Computed values

crystal	symmetry	method	result
Y3Pt4Al7	No. 12	r2SCAN	reflectivity at 450 nm 52 %; reflectivity at 550 nm 59 %; reflectivity at 633 nm 61 %; reflectivity at 650 nm 61 %
Sr3Zn2Al4	C2/m	r2SCAN	calculated band-gap energy 0.00 eV
C12H22Au2Cl6F4P2	No. 12	r2SCAN+rVV10	EFG tensor eigenvalue Vzz for P -7.77 ×10²¹ V/m²; ηQ(P) 0.63; EFG tensor eigenvalue Vzz for F 27.8 ×10²¹ V/m²; ηQ(F) 0.05
LiGdCr2O8	No. 119	r2SCAN shifted to the HSE06 gap	real part of the refractive index at 589 nm with the electric field perpendicular to c 2.18; index of refraction along c at a wavelength of 589 nm 2.31
ScHf4N5	No. 87	HSE06	calculated band-gap energy 0.00 eV
Be2Si2As3P	No. 5	r2SCAN	number of electrons in occupied 3p states per Si atom 2.4; number of electrons in occupied 4s states per As atom 1.4; occupied As 4s band centre relative to the VBM -11.17 eV; number of electrons in occupied 4p states per As atom 3.6; occupied As 4p band centre relative to the VBM -3.20 eV; number of electrons in occupied 3p states per P atom 3.6
Co3InB	No. 221	r2SCAN	number of electrons in occupied 3d states per Co atom 7.9; centre of gravity of the occupied Co 3d states with respect to the Fermi energy -2.08 eV; number of electrons in occupied 5s states per In atom 1.2; centre of gravity of the occupied In 5s states with respect to the Fermi energy -6.56 eV; number of electrons in occupied 5p states per In atom 2.3; centre of gravity of the occupied In 5p states with respect to the Fermi energy -3.71 eV
BaSr3Ca4	Immm	r2SCAN	average Bader charge of Ba 0.05 e; average Bader charge of Sr 0.45 e; average Bader charge of Ca -0.35 e
BiRh2Te3	No. 164	r2SCAN+rVV10	unscreened free-carrier plasma energy ħω_p 1.62 eV; lowest plasmon excitation energy 18.31 eV; negative of the ratio of the real to the imaginary part of the permittivity at 633 nm 0.02; solar energy absorption of an opaque layer 38 %; visible light transmission (VLT) through a 10 nm film 23 %; bandwidth of hyperbolic dispersion 0.00 eV
KZnInCl4	P21/m	r2SCAN+rVV10	electron effective mass m* 0.74 m₀
Gd3GaO	Pm-3m	r2SCAN	slope of ln(magnetic moment) vs. ln(volume) 0.08; bulk modulus under hydrostatic loading 85.3 GPa
Ba2Ag3In4Ge	No. 115	r2SCAN	minimum silver–indium bond distance d_min 2.79 Å; minimum indium–germanium bond distance d_min 2.83 Å; minimum barium–indium bond distance d_min 3.64 Å
CuMn5Br12	No. 12	r2SCAN+U+rVV10	electron effective mass m* 39.00 m₀
Ba2LaPd4Sn3	No. 115	r2SCAN	calculated band-gap energy 0.00 eV
NiV2O6	No. 136	r2SCAN+U	number of electrons in occupied 3d states per Ni atom 8.1; occupied Ni 3d band centre relative to the VBM -2.77 eV; number of electrons in occupied 3d states per V atom 2.8; occupied V 3d band centre relative to the VBM -4.07 eV; number of electrons in occupied 2p states per O atom 4.8; occupied O 2p band centre relative to the VBM -3.18 eV
TiSnO3	No. 87	r2SCAN+rVV10	minimum titanium–oxygen bond distance d_min 1.79 Å; minimum tin–oxygen bond distance d_min 2.11 Å
FeU2Se5	No. 15	r2SCAN shifted to the HSE06 gap	calculated absorption onset relative to the band gap 0.10 eV; direct absorption onset at α = 10 μm⁻¹ 1.41 eV; direct optical absorption coefficient α at λ = 589 nm 22 per μm; photovoltaic efficiency limit of a 0.5 μm film from direct optical transitions 30.0 %
Ni3(P2O7)2	No. 2	r2SCAN+U+rVV10	average Bader charge of Ni 1.49 e; average Bader charge of P 3.89 e; average Bader charge of O -1.43 e
Rb5LiNiSi2O8	No. 15	HSE06	calculated band-gap energy 4.52 eV
Ba2CuTe2F2	No. 115	r2SCAN+rVV10	interband ε2 at 0.5 eV 1.4; interband ε2 at 0.75 eV 0.28; interband ε2 at 1 eV 0.04; interband ε2 at 1.25 eV 0.48; interband ε2 at 1.5 eV 1.8; interband ε2 at 2 eV 2.3
RbK3As2O5	Cm	r2SCAN shifted to the HSE06 gap	refractive index n at 25° from [100] (λ = 589 nm) 1.69; refractive index along the b axis at 589 nm 1.75; refractive index (589 nm, 35° from c) 1.78
Rb2Sc2NpS6	No. 12	r2SCAN+rVV10 shifted to the HSE06 gap	long-wavelength refractive index 2.16; electronic contribution to the dielectric constant 4.66; 589 nm refractive index 2.26; static electronic birefringence 0.179; birefringence value (Δn) at λ = 589 nm 0.224; νd 15
Pd2TiAl	No. 123	r2SCAN	interband ε2 at 0.5 eV 56; interband ε2 at 0.75 eV 43; interband ε2 at 1 eV 30; interband ε2 at 1.25 eV 24; interband ε2 at 1.5 eV 17; interband ε2 at 2 eV 13
Y2AuIn	Amm2	r2SCAN	average Bader charge of Y 1.66 e; average Bader charge of Au -1.91 e; average Bader charge of In -1.41 e